Calculated properties

compound	space group	system	functional	remark	result
RbAuSe (010) surface	Cmcm	Se-terminated, with Rb beneath, from the bulk band edges	r²SCAN+rVV10	-	CBM depth below vacuum 2.27 eV
AgAuIn2O4	P-6m2	Ag on the In site (Ag_In)	r²SCAN with HSE06 band edges	further charges may be stable	unpaired-spin count for q = 0 2; unpaired-spin count for q = -1 1
ε-Ag2V4O11	C2/m	self-trapped hole	r2SCAN	-	polaron self-trapping energy 0.36 eV; level energy relative to the VBM (E − E_VBM) 0.84 eV; lattice deformation energy 0.48 eV; barrier height for site-to-site hopping 0.15 eV
Zr3AlC2 MAX phase	-	-	r2SCAN	-	shortest Zr–C distance 2.26 Å; shortest Zr–Al distance 3.07 Å
Rh2Zn5	R-3m	migration of the Zn vacancy, path: the easiest	r²SCAN on a learned potential's paths	-	migration barrier Em 0.01 eV
HfV2O7	Pa-3	interstitial O, in the growth that favours it most	r²SCAN with HSE06 band edges	-	energy of formation for net charge +2 with the electron chemical potential at the VBM 0.33 eV; energy of formation for net charge +1 with the electron chemical potential at the VBM 0.71 eV; energy of formation for net charge 0 with the electron chemical potential at the VBM 2.26 eV; energy of formation for net charge -2 with the electron chemical potential at the VBM 7.20 eV
MnGe2F6	P21/c	(011) surface, ending in half a plane of F over Ge, half a plane of F and GeF, from the bulk band edges	HSE06	-	ionization energy 7.27 eV
AlN	Fm-3m	N on the Al site (N_Al)	DD-RSH-CAM	-	(2+/+) level relative to the valence band maximum 0.91 eV; (2+/+) level's depth below the conduction band minimum 5.87 eV; (+/0) level relative to the valence band maximum 1.84 eV; (+/0) level's depth below the conduction band minimum 4.94 eV; (0/2-) level relative to the valence band maximum 2.07 eV; (0/2-) level's depth below the conduction band minimum 4.71 eV
RbNbOBr4	C2	-	r²SCAN+rVV10	-	exfoliation energy (E_exf) 13.8 meV/Å²; energy per atom required to isolate a layer from the bulk 62 meV atom⁻¹; ionisation energy of the monolayer 7.43 eV; single-layer electron affinity 5.29 eV
LaPt2In7 (101) surface	I4/mmm	In-terminated, with Pt beneath	r2SCAN	-	WF 3.92 eV
HfO2	Pca21	Ni on Hf's site	r²SCAN with HSE06 band edges	-	emission FWHM at 300 K for electron capture in charge state -1 0.68 eV
Ca2HfO4	Pbam	Li on Ca's site	r²SCAN with HSE06 band edges	-	unpaired-spin count for q = +1 0.00; unpaired-spin count for q = 0 1; unpaired-spin count for q = -1 0.00
4H-SiC	-	N interstitial next to O replacing C (N_i–O_C)	HSE06	O_C–N_i(0) can rearrange into a lower defect; O_C–N_i can rearrange into a lower defect; shallow levels aren't counted	lower limit of the stable charge-state range 0 e
La4NS3Cl3	P6_3mc	neutral vacant La site (Va_La), site 6c at 0.2 0.8 0.46, La-rich	r2SCAN	-	defect formation enthalpy ΔHf 7.89 eV
epsilon-W2C	-	isolated Cr solute atom	r2SCAN	it replaces W; with a chemical potential of 0.0 eV for the replaced atom	impurity solution energy relative to its pure element -0.05 eV
HIO3	P212121	(100) surface, ending in O over H, I and O, from the bulk band edges	HSE06	-	CBM depth below vacuum 3.10 eV
Zn2GeSiP4	I-4	vacant Ge site (Va_Ge)	r²SCAN with HSE06 band edges	further charges may be stable	no-phonon line energy for electron trapping by the defect in charge state +1 1.14 eV; Franck–Condon shift for electron capture at charge +1 0.44 eV; average phonon energy for electron capture in charge state +1 28 meV; Huang–Rhys factor (lower bound) for electron capture in the +1 charge state 16.0; classical electron capture barrier for charge state +1 0.27 eV; free-to-bound emission peak (radiative electron capture, initial q = +1) 0.69 eV
BaPtSb (10-11) surface	P-6m2	Sb-terminated, with Ba beneath	r²SCAN+rVV10	-	WF 3.76 eV
LaCo4B (10-10) surface	P6/mmm	La2Co2-terminated, with CoB beneath and, on the other side, CoB-terminated, with 4 Co beneath	r2SCAN	-	surface energy γ̄ (mean of top and bottom surfaces) 1.79 J/m2; average isotropic surface stress (positive = tensile) 1.8 N/m
Li5TaO5	C2/m	Ta on the Li site (Ta_Li), site 4i at 0.29 0 0.15	DD-RSH-CAM	further charges may be stable	(4+/3+) level relative to the valence band maximum 4.51 eV; (4+/3+) level's depth below the conduction band minimum 2.79 eV; (3+/2+) level relative to the valence band maximum 5.17 eV; (3+/2+) level's depth below the conduction band minimum 2.13 eV; (2+/0) level relative to the valence band maximum 5.56 eV; (2+/0) level's depth below the conduction band minimum 1.74 eV
Ga0.633Ru0.367As	F-43m	random alloy	r2SCAN	-	mean Ga–As NN distance 2.46 Å; mean Ru–As NN distance 2.36 Å
Ba2TiS4	Pnma	S vacancy, site 8d at 0.17 0.51 0.65	r²SCAN+rVV10 with HSE06 band edges	further charges may be stable; From another starting structure this defect rearranged the whole cell, so a lower form exists, its energies are upper limits, and its levels may be wrong	no-phonon line energy for electron trapping by the defect in charge state +2 2.22 eV; Franck–Condon shift for electron capture at charge +2 0.53 eV; average phonon energy for electron capture in charge state +2 31 meV; Huang–Rhys factor (lower bound) for electron capture in the +2 charge state 17.1; classical electron capture barrier for charge state +2 1.37 eV; free-to-bound emission peak (radiative electron capture, initial q = +2) 1.70 eV
Lu2Ru2O7 (110) surface	Fd-3m	terminated by half a layer of O, with half a layer of LuRu, half a layer of O and LuRuO3 beneath, from the bulk band edges	r2SCAN	-	CBM depth below vacuum 4.45 eV
BaB2Se6	Cmce	Sb replacing Se (Sb_Se), site 16g at 0.21 0.19 0.59	r²SCAN with HSE06 band edges	-	unpaired-spin count for q = +1 0.00; unpaired-spin count for q = 0 1; unpaired-spin count for q = -1 0.00